Q: What does optB88-vdW//rev-vdW-DF2 give for Ru(PF₃)₄(ads) on Ru(0001) (remark: the same calculation in rev-vdW-DF2 missed its lab check; some starts fell apart, so it may be short-lived)?
A: The energy of formation from Ru(s), HF(g), PH₃(g) and H₂(g) is -10.09 eV.

Task: estimate the HISS result for Cl_O in a-InGaZnO₄ (fourfold-coordinated O site, originally 1.97 Å from Zn, 2.01 Å from Ga, 2.11 and 2.54 Å from two In, Fermi level at the bottom of the conduction band, ½Cl₂ and ½O₂ as references) (remark: a learned potential made the glass; not checked against measurements; one site in one model).
Answer: E^f (q = +1) 1.94 eV